Computed values

indium on the hafnium site near the interface of a-HfO2 on a-InGa3Zn2O8, within a-HfO2, 5.7 Å beyond interface 1, first shell of 7 O
functional: HSE06
remark: one site in one model; involves a charge at which the stack's own anions bond to each other; this method missed its lab check
thermodynamic transition level ε(+1/-1) relative to the valence band maximum of amorphous InGa3Zn2O8: 1.67 eV
trap depth below the conduction band of amorphous InGa3Zn2O8, +1/-1 transition: 1.19 eV
thermodynamic transition level ε(+1/-1) relative to the valence band maximum of amorphous HfO2: 1.15 eV
trap depth below the conduction band of amorphous HfO2, +1/-1 transition: 4.40 eV

near-interfacial N_i defect in an a-Al2O3/a-InGa3Zn2O8 stack, 0.7 Å into the amorphous InGa3Zn2O8 from interface 2, bonded to 1 In + 2 O at charge +3, bonded to 1 Ga + 1 O + 2 Zn at charge -1
functional: HISS
remark: one site in one model; includes a wider rearrangement of the stack; the same calculation in HSE06 missed its lab check
thermodynamic transition level ε(+2/+1) relative to the valence band maximum of amorphous InGa3Zn2O8: 2.67 eV